We ran r2SCAN on In2Al3N5 (P21) and found that its mean atomic volume is 12.2 A^3/atom. We ran r2SCAN on Cu2TaIr3S8 (101) (I-42m, tetragonal) (remark: may be polar) and found that its E_surf is 1.00 J/m2. When Al2VO4 (Cmcm) is calculated with r2SCAN+U, the crystal density is 4.18 g/cc and the formation energy ΔEcp relative to the most competing phases is 47 meV per atom. We ran r2SCAN+rVV10 on ordered Ba0.5Sr0.5PbSn (P2/m, monoclinic) and found that its magnetic moment is 0.00 Bohr magnetons per atom. When AlPS4 (011) (I222, orthorhombic) is calculated with r2SCAN+rVV10, the E_surf is 0.12 J/m2. We ran LDA on MnIrSi (Pnma, orthorhombic) and found that its energy gain of noncollinear order over the lowest collinear state is 0.0 meV per magnetic atom, its stabilisation energy of non-collinear magnetic order at fixed crystal structure is 0.0 meV per magnetic atom, its noncoplanar energy gain ΔE vs. the lowest collinear or coplanar spin arrangement is 0.0 meV per magnetic atom, its energy lowering from the trial's own spin structure to the most stable one found, whether collinear or non-collinear is 0.0 meV per magnetic atom, its net magnetization per magnetic atom after relaxation of the spin directions is 0.00 μB and its magnetisation μ₀M with spins free to rotate is 0.00 T. When Cd2AlAsS2 (R3m, rhombohedral) is calculated with r2SCAN+rVV10, the crystal density is 4.50 g/cc, the formation energy ΔEcp relative to the most competing phases is -6 meV per atom and the cohesion energy is 3.34 eV per atom. When Mg3B2Te6 (R-3c, rhombohedral) is calculated with HSE06, the theoretical energy band gap is 1.55 eV. We ran r2SCAN+U on YNiO(BO3) (P1, triclinic) and found that its heat of formation is -2.73 eV per atom. We ran r2SCAN on LaCd2 (P6/mmm, hexagonal) and found that its mean atomic volume is 26.8 A^3/atom. When CrIr2O7 (C2221, orthorhombic) is calculated with r2SCAN+rVV10, the magnetic moment is 0.26 Bohr magnetons per atom. We ran r2SCAN on FeIr5 (Cmmm, orthorhombic) and found that its crystal density is 20.22 g/cc, its formation energy ΔEcp relative to the most competing phases is 22 meV per atom, its cohesion energy is 6.78 eV per atom and its total DOS at the Fermi energy is 0.77 per eV per atom. When BaHgGe2O6 (C2/c, monoclinic) is calculated with r2SCAN, the magnetic moment is 0.00 Bohr magnetons per atom. We ran r2SCAN+rVV10 on Fr6Te2S (P-62m, hexagonal) and found that its bulk modulus K is 15 GPa. We ran r2SCAN on Fe8Ge2Si9 (Cmmm, orthorhombic) and found that its mean atomic volume is 11.9 A^3/atom. We ran r2SCAN+U+rVV10 on NiIrCl5 (P-3) and found that its theoretical direct gap Eg^dir is 1.90 eV.